{"formula": "CdGeK2SSe3", "sg": "No. 36", "xc": "HSE", "ΔEf [eV/atom]": -0.91}